binary-encounter-Bethe (BEB) theory on Hartree-Fock orbitals with an ωB97M-V threshold gives gaseous In(C5Me5)Me (name: methyl(pentamethylcyclopentadienyl)indium) (remark: not checked against measurements) a total electron-impact ionization cross section at 8 eV of 0.597 Å², a total electron-impact ionization cross section at 10 eV of 2.00 Å², a total electron-impact ionization cross section at 12 eV of 3.45 Å², a total electron-impact ionization cross section at 15 eV of 5.98 Å², a total electron-impact ionization cross section at 20 eV of 12.6 Å² and a total electron-impact ionization cross section at 30 eV of 22.1 Å².
transition-state theory on r2SCAN+rVV10 predicts that one He atom in TiO2 in non-crystalline form (diffusion bottleneck of a single cell, in an Ti5O5 ring, centered 1.73 Å from the closest atom of the guest-free glass, closest contact d(He–O) = 2.04 Å) (remark: not checked against measurements; a learned potential made the glass; uncertain by an order of magnitude or more; a real film may be far more permeable) has a log10 of the permeability in mol/(m s Pa) (that cell's, dilute gas, 25 °C) of -35.1, a log10 of the permeability in mol/(m s Pa) (that cell's, dilute gas, 200 °C) of -27.0 and a log10 of the permeability in mol/(m s Pa) (that cell's, dilute gas, 400 °C) of -22.9.
r2SCAN meta-GGA predicts that fluorine substituting for oxygen in amorphous gallium zinc oxide with Ga:Zn = 1:5 (charge -1, as a fluoride ion, with two electrons trapped near it, with F bonded to Zn at 1.98 Å, Zn at 2.08 Å, Zn at 2.50 Å) (remark: a learned potential made the glass; the ion has left its site, so it's more like an interstitial near a neutral vacancy) has a highest harmonic wavenumber of the defect's atoms, with the host held of 362 cm-1 and a Bader charge of that F of -0.80 e.
scalar-relativistic MP2 predicts that a neutral Ni atom interacting with a neutral Tl atom in vacuum (lowest electronic state found, classical scattering, repulsive part of the potential, vs. center-of-mass energy) (remark: not checked against measurements; less sure, as one determinant describes the pair poorly; far from CCSD(T), as second order isn't enough) has a momentum-transfer cross section (at 100 eV) of 4.68 Å² and a momentum-transfer cross section (at 300 eV) of 3.00 Å².
PBE0-D3(BJ)//ωB97X-D3(BJ) predicts that the gas-phase ion-pair formation e⁻ + SiI(OMe)2 → Si(OMe)2⁺ + I⁻ + e⁻ (remark: not checked against measurements) has a thermochemical threshold energy at 0 K of 6.99 eV.
r2SCAN+rVV10//rev-vdW-DF2 gives Mo(110): cyclo[CH(O)CH2CH2CHCHCH]* → cyclo[CH(O)CH2CHCHCHCH]* + H* (remark: not checked against measurements) a reaction energy (each species adsorbed separately) of -0.68 eV.
B2GP-PLYP-D3(BJ)//ωB97X-D3(BJ) predicts that the loss of F⁻ from SnF(OH)2 on gas-phase electron attachment to leave neutral Sn(OH)2 (remark: not checked against measurements) has a thermochemical threshold energy at 0 K of -0.57 eV.
r2SCAN meta-GGA predicts that an In atom (neighbours O at 2.06, 2.10, 2.11 and 2.12 Å; H at 2.41 Å; nearest metal In at 3.48 Å; 2.41 Å from the defect) at an O vacancy holding two H (charge +1; as two H on metals; the missing O was bonded to 3 In; nearest metals In at 2.1 Å, In at 2.1 Å, In at 2.2 Å, Zn at 3.3 Å and Zn at 3.4 Å) in In-Zn-O in the amorphous phase (In:Zn at. ratio 5:1) (remark: a learned potential made the glass; the structure isn't a minimum in HSE06; this form is never the stable one in HSE06) has a net s spin on the atom (in its PAW sphere) of -0.004 electrons, a net p spin on the atom (in its PAW sphere) of -0.001 electrons and a net d spin on the atom (in its PAW sphere) of 0.005 electrons.
r2SCAN meta-GGA gives the fcc Rh(111)/S (12.4 atoms/nm²)/fcc Rh(111) interface (from the lower lead upward, close-packed rows aligned, the leads mutually twinned) (remark: this method missed its lab check; an idealized interface; the parted faces rebuild; it has moments that may be an artifact; a lower structure may exist) a work of separation (at the weakest cut) of 0.81 J/m².
collision-limit rate theory on CCSD(T)//ωB97X-D3(BJ) gives the gas-phase reaction CuI + CH3OH → Cu(CH3O) + HI (remark: the same calculation in ωB97M-V missed its lab check on rates; no saddle was found, and the real rate may be far lower) a log10 of an upper bound on the rate constant in cm³ molecule⁻¹ s⁻¹ (100 °C, high-pressure limit) of -33.0, a log10 of an upper bound on the rate constant in cm³ molecule⁻¹ s⁻¹ (200 °C, high-pressure limit) of -28.0, a log10 of an upper bound on the rate constant in cm³ molecule⁻¹ s⁻¹ (300 °C, high-pressure limit) of -24.7 and a log10 of an upper bound on the rate constant in cm³ molecule⁻¹ s⁻¹ (400 °C, high-pressure limit) of -22.4.
one-shot HSE06 on r2SCAN+rVV10 orbitals and geometries gives a (11-20) slab in vacuum with 3 cation layers cleaved from bulk wurtzite ZnO (space group P6_3mc) (clean slab) (remark: this method missed its lab check; the k-mesh can miss a band edge) an ionisation energy (from the bulk band edge, mean of both faces) of 6.97 eV.
HSE06 on r2SCAN geometries gives an O atom (bonded to 2 Ga and 1 Zn at 1.82 to 2.00 Å) in amorphous oxide with a metal composition of In:Ga:Zn = 2:3:1 (pristine, quenched model 2) (remark: such values missed their lab check; a learned potential made the glass) a quadrupole coupling C_Q of ¹⁷O of 6.62 MHz.